Calculated properties

TlAuSe (Cmcm, orthorhombic), lattice fixed to that of KAuSe; BEEF-vdW; electron effective mass: 0.32 m_e
Kr (Im-3m, cubic); PBEsol+D3(BJ)-ATM; electron effective mass: 0.48 m_e [measured: Kr (solid, Fm-3m): electron mass 0.5 m_e (from Wannier series of methyl iodide impurity, impurity absorption spectra)]
ZrS2 (P6_3mc, hexagonal), -1% biaxial strain parallel to (0001); r2SCAN+rVV10 (remark: doubtful: the result may have an error that comes from the set-up or the analysis); electron effective mass: 0.72 m_e
C2H6Hg (P2_1/c, monoclinic), at a pressure of 1.5 GPa; r2SCAN+rVV10; electron effective mass: 0.82 m_e